DFT results

MACE-MPA-0 (machine-learned potential) predicts that VCu5 (Cmmm) has a shear modulus (Hill average) of 49.46 GPa, a Young's modulus (Hill average) of 131.5 GPa, a Poisson's ratio (Hill average) of 0.329, a longitudinal speed of sound in a polycrystal of 4.879 km/s, a transverse speed of sound in a polycrystal of 2.464 km/s and an elastic Debye temperature of 354.1 K.

DFT (PBEsol) predicts that Sn2TeSe (P-6m2) has a volume of 29 Å³ per atom.

hybrid DFT (HSE06) predicts that AlRu<sub>4</sub>Nb<sub>2</sub>Ti (R-3m, #166) (+1% isotropic strain within the (0001) plane) has a volume of 15 Å³ per atom.

DFT (PBEsol) predicts that Bi<sub>2</sub>NbTaP<sub>2</sub> (Pm, #6) has a formation energy of -0.2 eV per atom.

hybrid DFT (HSE06) gives huntite-type Al<sub>3</sub>YB<sub>4</sub>O<sub>12</sub> (under 16 GPa pressure) (remark: doubtful) a hole mass (harmonic mean over directions) of 5.610 m_e.

Hartree-Fock predicts that SnGa<sub>4</sub>Sb<sub>2</sub>Te (Fmm2, #42) (+2.4% isotropic strain within the (001) plane) has a volume of 32 Å³ per atom.

DFT (r2SCAN) predicts that SnSeO<sub>5</sub> (C2/c, #15) (under 3 GPa pressure) has an onset of strong absorption (10 per μm) of 4.230 eV, a reflectance at 589 nm of 10.03 %, a refractive index at 589 nm of 1.927, an extinction coefficient at 589 nm of 0.000, a refractive index at 193 nm of 2.077 and an extinction coefficient at 193 nm of 0.517.

DFT (PBEsol) predicts that Mg<sub>2</sub>Cd<sub>5</sub>Te<sub>7</sub> (R3m, #160) (uniaxially strained by -0.8% along [0001]) has a calculated smallest direct gap of 0.966 eV.

BEEF-vdW gives MnRaTeO<sub>6</sub> (P312, #149) (under 6 GPa pressure) a largest spin moment on one atom of 2.724 μB.

DFT (PBEsol) gives Ag10AlCd (C2/m) (-1.5% biaxial strain in the (010) plane) a volume of 17 Å³ per atom.

DFT (r2SCAN) predicts that SnHgRb<sub>2</sub>Se<sub>4</sub> (I-42m, #121) (at the lattice parameters of K<sub>2</sub>HgSnSe<sub>4</sub>) has an electron effective mass of 0.38 electron masses.

WC gives AgCaTeF (P4/nmm, #129) (remark: doubtful: it includes the strain energy of another functional's geometry) a formation energy of -1.9 eV per atom.